Within ωB97M-V//ωB97X-D3(BJ), gaseous Ni(CO)3 (name: tricarbonylnickel) is found to have an adiabatic electron affinity (AEA) of 0.89 eV.
Within r²SCAN+rVV10, SnSSe (Se-Sn-S from the bottom) on HfSe2 at an upper-layer sliding of 5/12 of the long cell diagonal from AbC CbA stacking (ABC notation read from the bottom, anion planes capitalized, common strained lattice, AbC AcB reached at 1/3) (remark: not checked against measurements) is found to have a total energy relative to the AbC AcB stacking of 10.07 meV per unit cell, a spacing of the atomic planes bounding the van der Waals gap of 3.222 Å and a ΔV (top vacuum − bottom vacuum) of -266.1 mV.
Within PBEsol, the band of the bend of OH bonded to two Hf (the 5th highest in wavenumber of 6 such; one mode per cell) on amorphous HfO2 with 6.7 OH per nm² (1.2 nm² cell) (remark: such values missed their lab check in r2SCAN+rVV10; one small patch, and a learned potential made the glass) is found to have a harmonic wavenumber of 650 1/cm.
Within DD-PBE0 on HSE06 geometries, a hafnium–hafnium defect pair (Hf_Al–Hf_Al) in 2H-aluminum nitride (charge +1, spin 1/2, about Cs symmetry, nucleus: Hf with 4 N at 2.03 to 2.08 Å, part of the defect and with the most spin, mean of 2 alike) (remark: hardly checked against measurements for such a metal; the orbital term is left out, and may be large; the isotropic part lacks core polarization) is found to have a ¹⁷⁷Hf Fermi contact hyperfine interaction of 45.6 MHz and a dipolar ¹⁷⁷Hf hyperfine coupling constant T (A∥ = a_iso + 2T) of 25.0 MHz.
a shorted capacitor of tetragonal (P42/nmc) Hf0.5Zr0.5O2 (100) between O-ended IrO2(100) electrodes (8 cation planes thick, ordered alloy, clamped to the polar phase's lattice, pseudocubic indices, fourfold axis in the plane along the polar phase's long axis, rutile IrO2 strained to fit the film, abrupt single-domain model) was studied in PBEsol on r²SCAN+rVV10 geometries (remark: not checked against measurements; an electrode reconstructed), where its electric field across the film thickness (magnitude) equals 0.0 MV/cm.
Within DD-PBE0 on HSE06 geometries, La on Zr's site next to N on O's site in monoclinic ZrO2 [P21/c] (charge +3, spin 1/2, on the O site with 3 Zr at a mean 2.09 Å, about C1 symmetry, nucleus: Zr with 7 O at 2.04 to 2.31 Å, 3.08 Å from the atom with the most spin) is found to have an e²qQ/h (⁹¹Zr) of -35.8 MHz and a net spin within the atom's Voronoi cell of 0.010 electrons.
Within B3LYP-D4/C-PCM with no outer waters, [Ir(C5H7O2)(H2O)4]²⁺ in aqueous solution (octahedral, singlet, ligand bound by 2 carbonyl O; ligand, in any protonation state: acetylacetonate) is found to have an O–H bond length of the H with the most positive partial charge of 0.975 Å, a ZPVE of 570.2 kJ/mol and a CN(Ir) of 6.
One impact of a neutral 25 eV Ar atom on a-SiO2 surface with 4.1 Si-CH3 moieties per nm² (θ = 0°, impact point 0.1 Å from the centre of the largest gap among the topmost atoms, trajectory 1.83 Å from O 1.7 Å beneath the top and 1.53 Å from O 2.5 Å beneath the top, T = 0 K) was studied in r²SCAN molecular dynamics (remark: the total energy wasn't well conserved; one trajectory, not a mean; a learned potential made the glass), where its max. recoil KE of any O slab atom equals 5.36 eV, its max. recoil KE of any Si slab atom equals 1.32 eV, its max. recoil KE of any C slab atom equals 0.28 eV and its max. recoil KE of any H slab atom equals 0.22 eV.
La diffusion along the Σ11 (113)[1-10] symmetric tilt grain boundary in fcc Rh was studied in RPBE (remark: the same calculation in r2SCAN missed its lab check), where its Ea along [1-10], with any defect formation energy included equals 2.91 eV, its Ea along [33-2], with any defect formation energy included equals 3.26 eV, its minimum activation energy over directions, referenced to bulk diffusion equals 0.38 eV and its ΔQ + E_seg for the direction of lowest activation energy, with ΔQ = Qgb − Q_bulk equals -1.21 eV.
the gas-phase dissociative ionization e⁻ + YCl3(SMe2) → YCl2(SMe2)⁺ + Cl + 2 e⁻ was studied in CCSD(T)//ωB97X-D3(BJ) (remark: not checked against measurements), where its minimum energy thermochemically required for the reaction at 0 K equals 11.17 eV.
Within HSE06, a Ge dangling bond (backed by two Ge and one Si) with added Cl near the interface of SiO2 on relaxed Si0.25Ge0.75(001) (0.5 Å into the Si0.25Ge0.75 from interface 2) (remark: one site in one model; shallow levels aren't counted; a lower structure may be missing) is found to have a charge state with the lowest formation energy at every Fermi level in the Si0.25Ge0.75 gap of 0.00 e.
Within LAK ΔSCF on r²SCAN geometries, a Ga atom (neighbours O at 1.82, 1.84, 1.85 and 1.88 Å; nearest metal Zn at 2.84 Å; 3.35 Å from the defect) at an O vacancy (charge +2; the missing O was bonded to 1 Ga and 3 Zn; nearest metals Zn at 2.2 Å, Ga at 2.3 Å, Zn at 2.5 Å, Zn at 2.6 Å and Ga at 3.1 Å) in amorphous InGaZnO_x (In/Ga/Zn molar ratio 1/3/6) (remark: not checked against measurements; a learned potential made the glass; includes a lasting rearrangement of the glass; without the cell's charged background, about 0.2 eV higher per unit of positive charge) is found to have a Ga 2p core-level shift (CLS) from the mean Ga binding energy in the pristine film of -0.12 eV.
Nitrogen at an interstitial site in orthorhombic germanium selenide was studied in HSE06 (remark: a charge may not be stable; a lower state may be missing; this method missed its lab check), where its transition level ε(-/3-) measured down from the CBM equals 0.12 eV.
An O atom (bonded to 1 Ga and 2 Zn; 2.84 Å from the defect) at an O vacancy (charge 0; the missing O was bonded to 1 Ga and 3 Zn; nearest metals Zn at 1.6 Å, Ga at 1.6 Å, Zn at 1.8 Å, Ga at 3.0 Å and Zn at 3.0 Å) in gallium zinc oxide (amorphous, 1 Ga per 1 Zn) was studied in HSE06 on r²SCAN geometries (remark: such values missed their lab check; a learned potential made the glass), where its C_Q(¹⁷O) equals 5.15 MHz.
RuCp2 adsorbate on the bare Ni(111) surface (coverage 1.20 per nm², reacted: split into RuC5H5 (on Ni) and C5H5 (on Ni), 5 Ru-C bonds opened) was studied in rev-vdW-DF2 (remark: the same calculation in r2SCAN+rVV10 missed its lab check; other products may be lower), where its ΔE_ads, reactive, from the gas phase (exothermic < 0) equals -1.78 eV.
solid Hf(C5Me5)2H2 (molecular crystal, space group P21212, 8 formula units per primitive cell, hypothetical packing copied from the Zr analogue) was studied in rev-vdW-DF2 (remark: this method missed its lab check on differences between like compounds; this functional's sublimation energies depend on the pseudopotentials), where its static sublimation energy without vibrational contributions equals 123.6 kJ/mol, its sublimation enthalpy at 298 K from the static energy with a −2RT correction equals 118.7 kJ/mol, its negative of the intermolecular lattice energy equals 127.5 kJ/mol and its negative of the intramolecular strain energy in the crystal equals -3.9 kJ/mol.
Within LAK on r²SCAN geometries, an O atom (bonded to 1 In and 2 Ga at 1.85 to 2.17 Å) in amorphous InGaZnO_x (In/Ga/Zn molar ratio 3/2/1) (pristine, quenched model 7) (remark: such values missed their lab check; a learned potential made the glass) is found to have a C_Q(¹⁷O) of 5.03 MHz.
hydrogen interstitial defect in a-In-Ti-O, In/Ti = 5/1 (electron chemical potential at the CBM, ½H2 as the reservoir) was studied in HISS (remark: a learned potential made the glass; not checked against measurements; single trapped electrons weren't searched, and may be lower in hybrids; some of its traps are shallow in r2SCAN, and may ionise in a larger cell), where its SD of E_form over sites (charge state -1) equals 0.38 eV.
Within ωB97X-D3(BJ), the product complex of the gas-phase ligand exchange Rh(hfac)(CO)2 + AlH(CH3)2 → RhH(CO)2 + Al(hfac)(CH3)2 (singlet; hfac: hexafluoroacetylacetonate) is found to have a r(Al–O) for the bond made in the reaction of 1.88 Å and a Mayer bond index of the Al-O bond that the reaction creates of 1.29.
Within r²SCAN+rVV10, Cl2 adsorbed on θ-TaN(0001) terminated by a complete layer of NH at the sites of the next N (adsorbed without dissociation, 1.12/nm²) (remark: an idealized termination; at best metastable, as a reacted form is lower in r2SCAN+rVV10) is found to have a slab deformation energy of 0.02 eV, an adsorbate distortion energy of 0.38 eV, an interaction energy between the deformed adsorbate and the deformed surface of -0.95 eV, a non-local dispersion part of the adsorption energy of -0.13 eV, a change in zero-point energy upon adsorption of -0.01 eV and a highest harmonic wavenumber of the adsorbate of 269 1/cm.
Within RPBE//rev-vdW-DF2, the surface step TaCl_ads → Ta_ads + Cl_ads on Al3Ta(110) (Al-terminated) with 2.9 I per nm² preadsorbed (simulation cell of 1.4 nm² in the surface plane) (remark: an adsorbed state may be short-lived) is found to have a forward barrier Ea,fwd, referenced to the adsorbed reactant of 0.41 eV and an ETS − E(separately adsorbed products) of 0.35 eV.
the SiHCl3* → SiCl3* + H* step on a NiSi(111) slab with Ni/Si termination and 1.9 Me-amd per nm² already adsorbed (1.54 nm² cell, Me-amd: N,N'-dimethylacetamidinate) was studied in RPBE//rev-vdW-DF2 (remark: the layer rearranges into a higher form than its reference, and a lower one may exist; the search may have missed a lower arrangement of the layer; the reactant is unbound in this method, so this means little), where its forward barrier Ea,fwd, referenced to the adsorbed reactant equals 0.15 eV.
Within LAK on r²SCAN geometries, an H atom (neighbours Ga at 1.63 Å (which has 3 O), Ga at 1.83 Å (4 O); nearest O at 2.41 and 2.46 Å) at interstitial H (charge -1; as H on metal; nearest metals Ga at 1.6 Å, Ga at 1.8 Å, Ga at 3.3 Å, Ga at 3.3 Å and Ga at 3.4 Å) in amorphous Ga2O3 (remark: such values missed their lab check, which had only other elements; a learned potential made the glass; usually not the lowest form at this charge) is found to have a C_Q (e²qQ/h) of ²H of 0.083 MHz and a quadrupolar asymmetry of 0.20.
the loss of one H atom from adsorbed CH3OH to the Ir(111) surface, leaving CH3O* and H*, at a CH2CHCH2 precoverage of 2.9 per nm² (simulation cell of 1.03 nm² in the surface plane) was studied in rev-vdW-DF2, where its length of the breaking O-H bond in the transition state equals 1.42 Å, its absolute value of the transition-state imaginary frequency, frozen slab equals 967 1/cm, its Bader charge on the adsorbate in the transition state (net) equals -0.24 e and its zero-point energy correction to the forward activation energy equals -0.18 eV.